Within DFT (r2SCAN), AgMg2NpO6 (space group R3) is found to have an average QTAIM atomic volume of Ag of 16.7 Å3, an average QTAIM atomic volume of Mg of 4.8 Å3, an average QTAIM atomic volume of Np of 13.6 Å3 and an average QTAIM atomic volume of O of 13.9 Å3. Within DFT (r2SCAN), Y3PdSi3 (space group C2/m) is found to have an average QTAIM atomic volume of Y of 16.2 Å3, an average QTAIM atomic volume of Pd of 21.7 Å3 and an average QTAIM atomic volume of Si of 24.3 Å3.